AlAs, H at the As position (HAs), charge +2, H relaxed off the site, no free-carrier scattering, 1e20 defects/cm³, 300 K, relaxation-time approximation | r2SCAN + T-matrix and Boltzmann transport (remark: this method missed its lab check on dopants that give free carriers; the defect's scattering is probably a little low) | frequency below which phonons contribute 50% of κL 1.4 THz | MFP below which phonons contribute 50% of the lattice thermal conductivity 330 nm
beta-Ga2O3, Ge at the Ga position (GeGa), tetrahedral Ga site, charge +1, no free-carrier scattering, 1e20 defects/cm³, 300 K, relaxation-time approximation | PBEsol (partly with r2SCAN force constants) + T-matrix and Boltzmann transport (remark: the same calculation in r2SCAN missed its lab check on dopants that give free carriers; the defect's scattering is probably a little low) | frequency below which phonons contribute 50% of κL 2.2 THz | MFP below which phonons contribute 50% of the lattice thermal conductivity 74 nm
4H-SiC [P63mc], Na at the Si position (NaSi), 4H polytype, quasi-cubic (k) Si site, charge -3, no free-carrier scattering, 1e20 defects/cm³, 300 K, relaxation-time approximation | r2SCAN + T-matrix and Boltzmann transport (remark: this method missed its lab check on dopants that give free carriers; the defect's scattering is probably a little low) | frequency below which phonons contribute 50% of κL 3.1 THz | MFP below which phonons contribute 50% of the lattice thermal conductivity 1400 nm
alpha-Al2O3, P at the Al position (PAl), charge +2, no free-carrier scattering, 1e20 defects/cm³, 300 K, relaxation-time approximation | PBEsol (partly with r2SCAN force constants) + T-matrix and Boltzmann transport (remark: the same calculation in r2SCAN missed its lab check on dopants that give free carriers; the defect's scattering is probably a little low) | frequency below which phonons contribute 50% of κL 4.4 THz | MFP below which phonons contribute 50% of the lattice thermal conductivity 57 nm
zinc-blende GeSi [F-43m], Be on Si's site, ordered model, charge -2, no free-carrier scattering, 1e20 defects/cm³, 300 K, relaxation-time approximation | PBEsol (partly with r2SCAN force constants) + T-matrix and Boltzmann transport (remark: the same calculation in r2SCAN missed its lab check on dopants that give free carriers; the change in the bonds probably reaches beyond the atoms calculated; the real, disordered material conducts heat much less well) | frequency below which phonons contribute 50% of κL 1.7 THz | MFP below which phonons contribute 50% of the lattice thermal conductivity 870 nm
GaAs, Al in an interstitial position (Al_{i}), charge +1, no free-carrier scattering, 1e20 defects/cm³, 300 K, relaxation-time approximation | PBEsol (partly with r2SCAN force constants) + T-matrix and Boltzmann transport (remark: the same calculation in r2SCAN missed its lab check on dopants that give free carriers; the defect's scattering is probably a little low) | frequency below which phonons contribute 50% of κL 1.2 THz | MFP below which phonons contribute 50% of the lattice thermal conductivity 310 nm
BN [F-43m], As in an interstitial position (As_{i}), charge +3, no free-carrier scattering, 1e20 defects/cm³, 300 K, relaxation-time approximation | r2SCAN + T-matrix and Boltzmann transport (remark: this method missed its lab check on dopants that give free carriers; the defect's scattering is probably a little low) | frequency below which phonons contribute 50% of κL 4.7 THz | MFP below which phonons contribute 50% of the lattice thermal conductivity 350 nm
GaP, B at the Ga position (BGa), neutral, 1e20 defects/cm³, 300 K, relaxation-time approximation | HSE06 (partly with r2SCAN force constants) + T-matrix and Boltzmann transport (remark: the same calculation in r2SCAN missed its lab check) | frequency below which phonons contribute 50% of κL 1.9 THz | MFP below which phonons contribute 50% of the lattice thermal conductivity 680 nm
AlN, Ni at the Al position (NiAl), neutral, 3 unpaired electrons, 1e20 defects/cm³, 300 K, relaxation-time approximation | HSE06 (partly with r2SCAN force constants) + T-matrix and Boltzmann transport (remark: the same calculation in r2SCAN missed its lab check; leaves out scattering by the defect's spin or reorientation) | frequency below which phonons contribute 50% of κL 3.4 THz | MFP below which phonons contribute 50% of the lattice thermal conductivity 520 nm
C [Fd-3m], Sb substitutional (SbC), neutral, 1 unpaired electron, 1e20 defects/cm³, 300 K, relaxation-time approximation | PBEsol (partly with r2SCAN force constants) + T-matrix and Boltzmann transport (remark: the same calculation in r2SCAN missed its lab check; leaves out scattering by the defect's spin or reorientation; rough, as its electronic state depends on the k-points; the force constants are rough; sensitive to a small gap between the defect's levels) | frequency below which phonons contribute 50% of κL 13 THz | MFP below which phonons contribute 50% of the lattice thermal conductivity 100 nm
ZnInGaO4 [R3m], Ca at the In position (CaIn), ordered model, charge -1, no free-carrier scattering, 1e20 defects/cm³, 300 K, relaxation-time approximation | r2SCAN + T-matrix and Boltzmann transport (remark: this method missed its lab check on dopants that give free carriers; the defect's scattering is probably a little low; the real, disordered material conducts heat much less well) | frequency below which phonons contribute 50% of κL 1.7 THz | MFP below which phonons contribute 50% of the lattice thermal conductivity 200 nm
Si, O substitutional (OSi), neutral, O relaxed off the site, like an interstitial beside a vacancy, 1e20 defects/cm³, 300 K, relaxation-time approximation | PBEsol (partly with r2SCAN force constants) + T-matrix and Boltzmann transport (remark: the same calculation in r2SCAN missed its lab check; from a small supercell, whose images affect the defect strongly) | frequency below which phonons contribute 50% of κL 1.2 THz | MFP below which phonons contribute 50% of the lattice thermal conductivity 690 nm
Ge, Ru substitutional (RuGe), neutral, 1e20 defects/cm³, 300 K, relaxation-time approximation | PBEsol (partly with r2SCAN force constants) + T-matrix and Boltzmann transport (remark: the same calculation in r2SCAN missed its lab check; from a small supercell, whose images affect the defect strongly; the host's gap nearly or wholly closes in this functional; sensitive to a small gap between the defect's levels) | frequency below which phonons contribute 50% of κL 1.0 THz | MFP below which phonons contribute 50% of the lattice thermal conductivity 660 nm
wurtzite GaN [P63mc], H on N's site, neutral, H relaxed off the site, like an interstitial beside a vacancy, 1e20 defects/cm³, 300 K, relaxation-time approximation | HSE06 (partly with r2SCAN force constants) + T-matrix and Boltzmann transport (remark: the same calculation in r2SCAN missed its lab check; from a small supercell, whose images affect the defect strongly) | frequency below which phonons contribute 50% of κL 2.1 THz | MFP below which phonons contribute 50% of the lattice thermal conductivity 250 nm
MgO, Sn at the Mg position (SnMg), neutral, 1e20 defects/cm³, 300 K, relaxation-time approximation | PBEsol (partly with r2SCAN force constants) + T-matrix and Boltzmann transport (remark: the same calculation in r2SCAN missed its lab check) | frequency below which phonons contribute 50% of κL 6.4 THz | MFP below which phonons contribute 50% of the lattice thermal conductivity 21 nm
zincblende BP [F-43m], Si at the B position (SiB), charge +1, no free-carrier scattering, 1e20 defects/cm³, 300 K, relaxation-time approximation | r2SCAN + T-matrix and Boltzmann transport (remark: this method missed its lab check on dopants that give free carriers) | frequency below which phonons contribute 50% of κL 4.1 THz | MFP below which phonons contribute 50% of the lattice thermal conductivity 810 nm